Formula	Symmetry	System	Method	Remark	Surface energy [J/m2]
Ca2BiS	R-3m	(11-20) surface, 4.0 Å film	LDA	doubtful: it includes the strain energy of another functional's geometry	0.72